Computed values

Task: estimate the r2SCAN+U+rVV10 result for Rb2WBr6 (space group C2/m).
Answer: shortest W–Br bond length 2.55 Å and shortest Rb–Br bond length 3.69 Å

Task: estimate the r2SCAN+rVV10 result for tantalum palladium sulfide (Ta₄Pd₃S₁₆) (space group C2/m).
Answer: shortest Ta–S bond length 2.31 Å and shortest Pd–S bond length 2.38 Å

Q: What does DFT (r2SCAN) give for scandium iron telluride (Sc₅Fe₂Te₂) (space group Cmcm)?
A: The Fe–Fe nearest-neighbor distance is 2.27 Å, the shortest Sc–Fe bond length is 2.72 Å and the shortest Sc–Te bond length is 2.97 Å.

Q: What does r2SCAN+rVV10 give for As4 At1 Na1 O6 (space group P6/mmm)?
A: The shortest As–O bond length is 1.81 Å, the shortest Na–O bond length is 3.03 Å and the shortest As–At bond length is 3.65 Å.

Q: What does DFT (r2SCAN) give for Rb2BaOsO6 (space group R-3)?
A: The shortest Os–O bond length is 1.85 Å, the shortest Ba–O bond length is 2.61 Å and the shortest Rb–O bond length is 3.08 Å.

Q: What does r2SCAN+rVV10 give for Sr4SbAt5 (space group C2/m)?
A: The shortest Sr–Sb bond length is 3.24 Å and the shortest Sr–At bond length is 3.37 Å.

Task: estimate the DFT (r2SCAN) result for In1 O7 Sb1 Y2 (space group Imma).
Answer: shortest Sb–O bond length 1.97 Å, shortest In–O bond length 2.13 Å and shortest Y–O bond length 2.21 Å

Task: estimate the r2SCAN+rVV10 result for francium chloride (FrCl₄) (space group P2₁/c).
Answer: Cl–Cl nearest-neighbor distance 2.10 Å and shortest Fr–Cl bond length 3.48 Å

Q: What does DFT (r2SCAN) give for Sc₂ZrGa₆ intermetallic (space group P6/mmm)?
A: The Ga–Ga nearest-neighbor distance is 2.45 Å, the shortest Sc–Ga bond length is 2.97 Å and the shortest Zr–Ga bond length is 2.97 Å.

Q: What does DFT (r2SCAN) give for Ca3 Ge1 O9 Si2 (space group P1̄)?
A: The shortest Si–O bond length is 1.60 Å, the shortest Ge–O bond length is 1.70 Å and the shortest Ca–O bond length is 2.28 Å.

Task: estimate the DFT (r2SCAN) result for C2 N1 V8 (space group C2/m).
Answer: shortest V–N bond length 1.90 Å and shortest V–C bond length 1.96 Å

Q: What does DFT (r2SCAN) give for Nb3Fe8Ga (space group P3m1)?
A: The Fe–Fe nearest-neighbor distance is 2.38 Å, the shortest Nb–Fe bond length is 2.78 Å and the shortest Fe–Ga bond length is 2.79 Å.

Task: estimate the DFT (r2SCAN) result for ScHfCoZn intermetallic (space group P4mm).
Answer: shortest Hf–Co bond length 2.70 Å, shortest Sc–Co bond length 2.80 Å and shortest Hf–Zn bond length 2.85 Å

Task: estimate the r2SCAN+U+rVV10 result for In4VCl6 (space group P4/mnc).
Answer: shortest V–Cl bond length 2.49 Å and shortest In–Cl bond length 3.00 Å

Task: estimate the DFT (r2SCAN) result for sodium magnesium oxide (Na₆MgO₄) (space group P6₃mc).
Answer: shortest Mg–O bond length 1.95 Å and shortest Na–O bond length 2.31 Å

Q: What does r2SCAN+rVV10 give for Y4AsPTe2 (space group P2/m)?
A: The shortest Y–P bond length is 2.80 Å, the shortest Y–As bond length is 2.85 Å and the shortest Y–Te bond length is 3.10 Å.